First-principles data

crystal & case & functional & remark & initial-state oxygen 1s core-electron binding energy minus its mean value in the film without defects [eV] & defect-induced initial-state shift in the O 1s binding energy of the same atom [eV] \\
\hline
low-density non-crystalline InGaZnO$_4$ (mass density 4.75 g/cm³) & O atom (bonded to 2 In, 1 Ga and 1 Zn; 2.51 Å from the defect) at interstitial H (charge -1; as H on metal; nearest metals In at 1.9 Å, In at 2.1 Å, In at 2.8 Å, In at 2.8 Å and Zn at 2.9 Å) & DFT (r2SCAN) & not checked against measurements; a learned potential made the glass; the structure isn't a minimum in HSE06; usually not the lowest form at this charge; without the cell's charged background, about 0.2 eV higher per unit of positive charge; with the core hole its sign may differ & -0.07 & -0.24 \\